Computed values

Crystal; Symmetry; System; Theory; Result
Sr2CoC4; P-1; -; r2SCAN; "mean Bader basin volume (Sr) 18.3 Å³; mean Bader basin volume (Co) 13.3 Å³; mean Bader basin volume (C) 15.8 Å³"
BiGaO3; P2_1/c, monoclinic; -; r2SCAN; electron effective mass 1.50 electron masses
ordered NaIn1.5Ga0.5Br3; C2/m, monoclinic; -; r2SCAN+rVV10; "electron density of states mass 0.62 m_e; effective density of conduction states at 300 K 1.2e+19 per cm³; distance to the next conduction band 0.24 eV; hole mass 0.45 m_e; hole density of states mass 0.68 m_e; effective density of valence states at 300 K 1.4e+19 per cm³"
Sr2Ti6O11N2; Cm, monoclinic; -; r2SCAN; "mean Bader basin volume (Sr) 17.8 Å³; mean Bader basin volume (Ti) 7.1 Å³; mean Bader basin volume (O) 13.9 Å³; mean Bader basin volume (N) 15.1 Å³"
Cs2CeCl6; P-3m1, trigonal; -; r2SCAN+rVV10; bulk modulus 18 GPa
KLu5Se8; C2/m, monoclinic; -; r2SCAN+rVV10; computed band gap 1.90 eV
YAlS3; Ama2, orthorhombic; -; r2SCAN+rVV10; "gap slope with pressure -200 meV/GPa; computed gap slope with log volume 4.12 eV; computed least direct gap slope with log volume 4.27 eV; hydrostatic bulk modulus 20.6 GPa"
Zn2PaNpO8; C2/m, monoclinic; -; r2SCAN; "field gradient Vzz (Np) -116 ×10²¹ V/m²; field gradient's asymmetry (Np) 0.60"
Sc3Ni2Ru; P4/mmm; 99Ru Mössbauer spectrum; r2SCAN; "isomer shift against Ru metal (Ru) -0.06 mm/s; quadrupole coupling (Ru) 0.35 mm/s; field gradient Vzz (Ru) 4.47 ×10²¹ V/m²; field gradient's asymmetry (Ru) 0.00"
TlGeClF2; P2_1/m, monoclinic; -; r2SCAN with spin–orbit coupling; "valence spin splitting 0.00 meV; valence spin splitting coefficient α 0.00 eV Å; conduction spin splitting 0.00 meV; conduction spin splitting coefficient α 0.00 eV Å"
orthorhombic CoTe2; Pnnm, orthorhombic; -; r2SCAN; "unscreened plasma energy of free electrons 3.19 eV; least unscreened plasma energy over polarisations 2.93 eV; lowest plasmon 18.70 eV; sunlight absorbed by an opaque piece 51 %; daylight through a 10 nm film 27 %; width of hyperbolic range 0.00 eV"
MgCr2Ir3; P4/mmm; -; r2SCAN; "electrons per atom (filled shells, Cr 3d) 4.9; band centre from the Fermi level (filled shells, Cr 3d) -2.19 eV; electrons per atom (filled shells, Ir 5d) 8.1; band centre from the Fermi level (filled shells, Ir 5d) -3.01 eV"
BaAg3Ga; Imma, orthorhombic; -; r2SCAN; "interband ε2 (0.5 eV) 70; interband ε2 (0.75 eV) 47; interband ε2 (1 eV) 28; interband ε2 (1.25 eV) 23; interband ε2 (1.5 eV) 20; interband ε2 (2 eV) 16"
Sc3MgNi4; R-3m, rhombohedral; -; r2SCAN; "interband ε2 (0.5 eV) 74; interband ε2 (0.75 eV) 24; interband ε2 (1 eV) 11; interband ε2 (1.25 eV) 10; interband ε2 (1.5 eV) 7.7; interband ε2 (2 eV) 7.4"
SrPdP6; C2/m, monoclinic; -; r2SCAN with spin–orbit coupling; "valence spin splitting 0.00 meV; valence spin splitting coefficient α 0.00 eV Å; conduction spin splitting 0.00 meV; conduction spin splitting coefficient α 0.00 eV Å"
Ag8TiS6; Pmn2_1, orthorhombic; -; r2SCAN; computed band gap 1.15 eV
NaYbSe2; P63/mmc; -; r2SCAN+rVV10; sizes of spin moments (with spin-orbit coupling, Yb) 0.59 μB
La2CoNi; Amm2, orthorhombic; -; r2SCAN; "electrons per atom (filled shells, La 5d) 2.4; band centre from the Fermi level (filled shells, La 5d) -1.84 eV; electrons per atom (filled shells, La 4f) 0.2; band centre from the Fermi level (filled shells, La 4f) -1.49 eV; electrons per atom (filled shells, Co 3d) 7.8; band centre from the Fermi level (filled shells, Co 3d) -2.15 eV"
Pt5Cu2Si; Pbam, orthorhombic; -; r2SCAN; "electrons per atom (filled shells, Pt 5d) 9.1; band centre from the Fermi level (filled shells, Pt 5d) -3.45 eV; electrons per atom (filled shells, Cu 3d) 9.7; band centre from the Fermi level (filled shells, Cu 3d) -2.34 eV; electrons per atom (filled shells, Si 3p) 2.7; band centre from the Fermi level (filled shells, Si 3p) -5.53 eV"
Heusler YPd2Pb; Fm-3m; -; r2SCAN; "elastic constant (C11) 129 GPa; elastic constant (C12) 94.2 GPa; elastic constant (C44) 29.3 GPa"
La5Al4; C2/m, monoclinic; -; r2SCAN; "elastic constant (C11) 81.9 GPa; elastic constant (C12) 32.5 GPa; elastic constant (C13) 31.8 GPa; elastic constant (C22) 86.6 GPa; elastic constant (C23) 36.9 GPa; elastic constant (C33) 58.5 GPa"
Sr2Ni4SbAs3; P-4m2; -; r2SCAN; formation energy -0.63 eV per atom
TaNbWRu; F-43m, cubic; -; r2SCAN; "states at the Fermi level per eV per atom of its element (Ta 5d) 0.19; states at the Fermi level per eV per atom of its element (Nb 4d) 0.27; states at the Fermi level per eV per atom of its element (W 5d) 0.27; states at the Fermi level per eV per atom of its element (Ru 4d) 0.25"
KGa2UCl8; P2/m; -; r2SCAN+rVV10; magnetic moment 0.00 μB per atom
Ba2CaSn6; P-3m1, trigonal; -; r2SCAN; "electrons per atom (filled shells, Ba 5p) 6.0; band centre from the Fermi level (filled shells, Ba 5p) -14.36 eV; electrons per atom (filled shells, Sn 5s) 1.6; band centre from the Fermi level (filled shells, Sn 5s) -7.29 eV; electrons per atom (filled shells, Sn 5p) 3.0; band centre from the Fermi level (filled shells, Sn 5p) -2.66 eV"
LaMn4P12; Im-3, cubic; -; r2SCAN; "mean Bader basin volume (La) 18.6 Å³; mean Bader basin volume (Mn) 10.1 Å³; mean Bader basin volume (P) 16.2 Å³"
AgCo5S8; F-43m; -; r2SCAN; "mean Bader basin volume (Ag) 19.1 Å³; mean Bader basin volume (Co) 10.0 Å³; mean Bader basin volume (S) 18.9 Å³"
ScPd5Si; P4/mmm; -; r2SCAN; "nearest neighbours (Pd–Si) 2.44 Å; nearest neighbours (Sc–Pd) 2.79 Å"
Tl4La3PuS8; R-3m; -; r2SCAN+rVV10; "energy above hull 10 meV/atom; cohesive energy 4.83 eV/atom; density 6.35 g/cm³; formation energy with spin-orbit coupling -1.636 eV/atom"
Hg3ZrSe2Br6; P-3m1; -; r2SCAN+rVV10; formation energy -0.92 eV per atom
NiSe2Br; C2/m, monoclinic; -; HSE06; computed band gap 0.00 eV
C14H14O4; P-1, triclinic; -; r2SCAN+rVV10; "electrons per atom (filled shells, C 2p) 2.7; band centre from the valence band top (filled shells, C 2p) -5.73 eV; electrons per atom (filled shells, H 1s) 0.7; band centre from the valence band top (filled shells, H 1s) -6.37 eV; electrons per atom (filled shells, O 2p) 4.4; band centre from the valence band top (filled shells, O 2p) -5.15 eV"